DFT results

1. OH-terminated amorphous SiO2 (4.1 OH nm⁻²), RuO4 adsorbed, 1.45 nm² surface unit cell: transition-state theory on rev-vdW-DF2//r2SCAN+rVV10 (remark: not checked against measurements; one patch of a glass that a learned potential made; the slab has a lower form) Arrhenius parameter Ea of molecular desorption at 250 °C 0.38 eV, log10 of the rate constant for non-dissociative desorption in s⁻¹ at 150 °C 10.6, log10 of the rate constant for non-dissociative desorption in s⁻¹ at 250 °C 11.5, log10 of the rate constant for non-dissociative desorption in s⁻¹ at 350 °C 12.1, log10 of the rate constant for non-dissociative desorption in s⁻¹ at 450 °C 12.5